amorphous InGaZnO4 of low density (5.24 g/cm³), In atom (bonded to 5 O; 2.68 Å from the defect) at an O vacancy holding one H (charge -1; as H on metal; the missing O was bonded to 1 In, 1 Ga and 1 Zn; nearest metals Zn at 1.5 Å, Ga at 1.9 Å, In at 2.2 Å, Zn at 2.7 Å and In at 3.1 Å) by r²SCAN (remark: not checked against measurements; a learned potential made the glass; metals trap two of the electrons, and in HSE06 such forms are almost never as stable as charge +1; without the cell's charged background, about 0.2 eV higher per unit of positive charge; with the core hole its sign may differ) -> In 1s XPS binding energy shift (initial-state approximation) referenced to the mean of all In sites in the defect-free film -0.33 eV, initial-state chemical shift of the In 1s XPS binding energy from the same atom's defect-free value -0.15 eV